Calculations on Mg2HgZn2Se5 (space group I-4m2) (at 1 GPa) with HSE06 hybrid DFT yield a calculated VBM–CBM gap of 1.96 eV.

With r2SCAN+rVV10, we obtain for SnGeSi2O8 (space group P2/m) a calculated VBM–CBM gap of 3.33 eV.

Calculations on SnPb2SiO8 (space group Cmmm) with GW (G₀W₀@r2SCAN) yield a calculated VBM–CBM gap of 0.58 eV.

With PBE0, we obtain for B2NP (space group R3m) (+4.5% biaxial strain in the (10-10) plane, other dimensions held) a calculated VBM–CBM gap of 1.56 eV.

With HSE06 hybrid DFT, we obtain for NaBaAgSnTe2S2 (space group C2) a calculated VBM–CBM gap of 2.20 eV.

Calculations on Mn2IrGe (space group P4/mmm) with PBEsol+DMFT yield a calculated VBM–CBM gap of 0.00 eV.

With HSE06 hybrid DFT, we obtain for 3R-molybdenum(IV) telluride a calculated VBM–CBM gap of 1.25 eV. Experimentally, MoTe2 (P63/mmc) has a band gap of 1.0 eV (single crystal, resistivity versus temperature).

Calculations on ZrZn2 (space group P63/mmc) with HSE06 hybrid DFT yield a calculated VBM–CBM gap of 0.00 eV. In experiments on ZrZn2 (cubic Laves, MgCu2 type, Fd-3m), the band gap is 0 eV (a metal, no gap).

Calculations on Mg5SSeTe3 (space group R3m) (+0.8% uniaxial strain along [0001]) with RS-DDH+SOC yield a calculated VBM–CBM gap of 2.65 eV.

Calculations on CaMgFe4O6 (space group C2/m) with PBEsol+SOC yield a calculated VBM–CBM gap of 0.00 eV.

With HSE06 hybrid DFT, we obtain for CaLa2VO6 (space group R-3) a calculated VBM–CBM gap of 2.85 eV.

Calculations on CoNiSi2 (space group Pmc21) with HSE06 hybrid DFT yield a calculated VBM–CBM gap of 0.00 eV.